Simulation summary

Task: estimate the r²SCAN result for Cd3MnS3Se [P4/mmm] (remark: not the ground state).
Answer: density of states within about 0.2 eV of the Fermi energy 0.044 states/eV per atom, spin polarization ratio near the Fermi energy 69.01 % and maximum atom-resolved spin moment 4.529 Bohr magnetons

Task: estimate the SOGGA result for V3FeAl2C2 [P3m1, No. 156] (-2% (0001) biaxial strain).
Answer: density of states within about 0.2 eV of the Fermi energy 0.507 states/eV per atom, spin polarization ratio near the Fermi energy -17.65 % and maximum atom-resolved spin moment 1.476 Bohr magnetons

Q: What does WC give for Hf4TiCr [Amm2, No. 38]?
A: The density of states within about 0.2 eV of the Fermi energy is 1.298 states/eV per atom.

Q: What does OFR2 give for Sc2RuAu [Fm-3m, No. 225]?
A: The density of states within about 0.2 eV of the Fermi energy is 0.555 states/eV per atom and the mean Fermi speed is 5.884 10⁵ m/s.

Q: What does GGA-PBEsol give for MnPd5P [P4/mmm, No. 123]?
A: The density of states within about 0.2 eV of the Fermi energy is 0.287 states/eV per atom, the spin polarization ratio near the Fermi energy is 47.92 %, the maximum atom-resolved spin moment is 3.921 Bohr magnetons, the E_MAE (easy axis > 0) is -0.011 meV atom⁻¹, the magnetocrystalline anisotropy energy density (positive for an easy axis) is -0.122 MJ/m³ and the orbital part of the moment on the most strongly magnetic element is 0.010 Bohr magnetons.

Q: What does GGA-PBEsol give for UNi2In [Fm-3m, No. 225] (ε_biax = +3.6% in the (001) plane, all other strains zero)?
A: The density of states within about 0.2 eV of the Fermi energy is 1.681 states/eV per atom, the mean Fermi speed is 1.683 10⁵ m/s, the E_strain is 42.22 meV atom⁻¹ and the average in-plane stress (tensile positive) is 10.54 GPa.

Q: What does GGA-PBEsol give for La4IrRh3Au2 [Cm, No. 8] (+1.5% strain applied along the [100] axis)?
A: The density of states within about 0.2 eV of the Fermi energy is 0.662 states/eV per atom, the E_strain is 1.160 meV atom⁻¹ and the axial stress under uniaxial loading (tensile positive) is 0.976 GPa.

Q: What does TM give for SrAuBi [P4/nmm, No. 129]?
A: The density of states within about 0.2 eV of the Fermi energy is 0.232 states/eV per atom.

Task: estimate the GGA-PBEsol result for V7Mo [P4/mmm, No. 123].
Answer: density of states within about 0.2 eV of the Fermi energy 1.515 states/eV per atom

Task: estimate the OFR2 result for Nb6PdPt [Pm-3, No. 200] (remark: doubtful).
Answer: density of states within about 0.2 eV of the Fermi energy 1.201 states/eV per atom

Task: estimate the mBEEF result for SnPbGe2 [Pmc21].
Answer: density of states within about 0.2 eV of the Fermi energy 0.063 states/eV per atom

Q: What does WC give for AgAl5 [P-3m1, No. 164]?
A: The density of states within about 0.2 eV of the Fermi energy is 0.400 states/eV per atom.